Simulation summary

AlMoO4 in P-1 by r2SCAN+U => formation energy -2.5 eV per atom